Simulation summary

- ordered W0.5Mo0.5S1.5Se0.5 [No. 156], -1.2% (0001) biaxial strain: r2SCAN+D3(BJ) calculated lowest direct bandgap 1.850 eV
- ordered Si3.5Ge0.5C3 [No. 44], -0.8% axial strain in the [001] direction: PBE average volume per atom 11.5 Å³/atom
- Al3 As2 Sb1 [No. 8], +2% (001) biaxial strain: r2SCAN energy relative to the unstrained structure 7.516 meV per atom, avg. in-plane stress (+ = tension) 2.371 GPa
- Ga1 Lu1 O4 Sr1 [No. 107]: PBE electron effective mass 0.33 m0
- cesium cadmium bromide [No. 221], with the lattice vectors of CsPbBr3: GLLB-SC electron effective mass 0.20 m0
- Mo3 N4 Zr1 [No. 12]: r2SCAN near-Fermi-level density of states (DOS, window half-width ≈ 0.2 eV) 0.482 states/eV per atom
- GeSi2O6 [C2]: GW (G0W0 from PBE) calculated lowest direct bandgap 7.789 eV
- InGaS2Te [Imm2]: PET-MAD-S 1.6 (machine-learned potential) lowest ω_opt(Γ) (< 0 if imaginary) 37.64 cm-1
- Pb2TiSnO6 [P4/mmm]: PBEsol (remark: doubtful) electron effective mass 0.71 m0
- Co1 Cr1 O6 Sr2 [No. 123]: PBEsol formation energy per atom -2.18 eV/atom
- Ir3MnN [Pm-3m]: MS2 (remark: not the ground state) net magnetization 0.95 μB/atom
- ScInGaN3 [P3m1], +2.25% uniaxial strain along [1-100]: revPBE calculated lowest direct bandgap 0.891 eV